{"compound": "Fe7InN2", "space_group": "No. 225", "method": "DFT-r2SCAN", "formation energy [eV per atom]": 0.00}
{"compound": "ZrMn2Pd8", "space_group": "No. 12", "method": "DFT-r2SCAN", "formation energy [eV per atom]": -0.53}
{"compound": "Sr5Ca2", "space_group": "No. 12", "method": "DFT-r2SCAN", "formation energy [eV per atom]": 0.02}
{"compound": "Cr4Rh3Pt", "space_group": "No. 51", "method": "DFT-r2SCAN", "formation energy [eV per atom]": -0.21}
{"compound": "Sc3Zr2NbN6", "space_group": "No. 12", "method": "DFT-r2SCAN", "formation energy [eV per atom]": -1.97}
{"compound": "BaZnF4", "space_group": "No. 88", "method": "DFT-r2SCAN", "formation energy [eV per atom]": -3.36}
{"compound": "Rb6SnBr8", "space_group": "No. 148", "method": "r2SCAN+rVV10", "formation energy [eV per atom]": -1.75}
{"compound": "Nb3Mo2Ir", "space_group": "No. 65", "method": "DFT-r2SCAN", "formation energy [eV per atom]": -0.31}